Simulation summary

crystal, symmetry, system, functional, remark, result
PbSb4Te7, "P-3m1, No. 164", "neutral vacancy on the Sb sublattice (V_Sb) (site 2 of 2), 36-atom supercell, elemental reference states", GGA-PBEsol, doubtful: it includes the strain energy of another functional's geometry, formation energy 2.17 eV
Na2Cd3S4, P-43m, "neutral Na vacancy (site 1 of 2), 36-atom cell", GGA-PBE, -, computed widest band gap in the vicinity of the Fermi level 1.425 eV; computed E_gap (HOMO-LUMO) 0.000 eV
indium aluminum oxide (InAlO3), "R3c, No. 161", "(11-20) surface, d_slab = 10.3 Å", DFT-LDA, doubtful: it includes the strain energy of another functional's geometry, γ_surf 1.66 J/m^2
AlIn3NSb3, "R3m, No. 160", "Si incorporated on the N sublattice (Si_N), 1 in every 4, with +1.2% equibiaxial strain parallel to (0001) in the ordered crystal's frame", r2SCAN+SOC, doubtful: it includes the strain energy of another functional's geometry, substitution energy E_sub -0.44 eV